PBEsol run on Ir2Rh (P-3m1), (10-10) surface, 9.3 Å film finished: work function = 5.31 eV
r2SCAN run on In4PAs3 (10-10) (#166), 3.4 Å slab finished: work function = 4.54 eV
PBEsol run on IrRh2In4, (10-11) film, about 8 Å thick (on the ordered crystal's own axes), with Al for the outermost In finished: work function = 4.22 eV
LDA run on BaPdInSn2 (100) (#107), 9.7 Å slab finished: work function = 3.46 eV
r2SCAN+D3(BJ) run on VSn3SSe7 (#8), sheet, thickness of 2 layers (remark: doubtful) finished: work function = 5.82 eV
BEEF-vdW run on Nb4VRu (110) (#123), 11.2 Å slab finished: work function = 4.50 eV
PBEsol run on WRuCu2Al6 (010) (#38), 4.3 Å slab finished: work function = 4.30 eV
WC run on In6Ga2Bi (110) (#12), 8.5 Å slab finished: work function = 3.81 eV
HSE06 run on Zr2NbSe6, substitutional tellurium impurity at the selenium site (Te(Se)) (next to 1 Nb and 2 Zr) in a sheet, substitution level 1/18 finished: work function = 5.11 eV
HSE06 run on Sc2PdSi2 (100) (#127), 12.6 Å slab finished: work function = 3.64 eV
r2SCAN+SOC run on KRh2As2 (I4/mmm), (100) surface, 7.9 Å film finished: work function = 4.16 eV
PBEsol run on IrN2 (P21/c), (001) surface, 4.6 Å film finished: work function = 4.50 eV
PBEsol run on Hf2MnRh (110) (#123), 4.5 Å slab finished: work function = 3.93 eV
r2SCAN run on La4CoBi2 (100) (#139), 12.4 Å slab finished: work function = 2.90 eV
vdW-DF2 run on SrCaZn2Sn2 (11-20) (#156), 7.0 Å slab finished: work function = 3.38 eV
PBEsol run on Ti2Ni2CuAl5 (100) (#127), 8.7 Å slab finished: work function = 4.41 eV
LDA run on tantalum (311) (#229), 3.5 Å slab finished: work function = 4.26 eV [measured: Ta (Im-3m): work function = 4.12 eV (thermionic cathode material)]
HSE06 run on Co8Au (001) (#139), 5.3 Å slab (remark: doubtful: the run may have ended in a false, metastable or unconverged electronic or spin state) finished: work function = 4.17 eV
r2SCAN run on TiZnBi, (001) film, ~14 Å thick ({001} of the parent tetragonal lattice), outermost Bi replaced by Sn finished: work function = 4.40 eV
rev-vdW-DF2 run on TaNbMo2 (010) (#35), 6.9 Å slab finished: work function = 4.90 eV
HSE06 run on Ta2Co3Cu3 (010) (#8), 9.0 Å slab finished: work function = 4.38 eV
PBEsol run on WRuGe2 (110) (#225), 8.6 Å slab finished: work function = 4.65 eV
LDA run on MnCo4Ge6 (001) (#121), 12.8 Å slab finished: work function = 5.20 eV
optB88-vdW run on RuIr8, (110) film, ~12 Å slab cut parallel to {100} of the cubic parent structure, with Au occupying the outermost Ir sites finished: work function = 5.28 eV